- clean Mo(110), surface Mo atom (bonded to 10 Mo, and to O and Ti of the adsorbate; 0.1 Å above the adsorbate-free surface's top heavy atom; one of 2 alike) beside intact adsorbed Ti(OMe)4, surface concentration Γ = 0.89 nm⁻²: RPBE ΔSCF on r²SCAN+rVV10 geometries (remark: its lab check passed, but had no case like this) E_B(Mo 3d5/2) (E_F = 0, calibrated to one experimental line) 227.79 eV, ΔE_B(Mo 3d5/2) relative to the substrate line -0.11 eV
- SiO2 (amorphous, 4.1 surface F per nm²), Mo atom (in C8H24MoN4; bonded to 4 N, and to 2 O of the surface) of reacted Mo(NMe2)4 (inserted into a surface Si-O bond), surface concentration Γ = 0.69 nm⁻²: HSE06 ΔSCF on r²SCAN+rVV10 geometries (remark: its lab check passed, but had no case like this; one small patch, and a learned potential made the glass; the surface is metastable, as it has a lower form; its calibration, in a metal, may not carry over; other products may be lower; less sure for a transition metal in a compound) Mo 3d5/2 core ionization energy (relative to the vacuum level of the surface with no adsorbate, calibrated using one experimental peak) 234.66 eV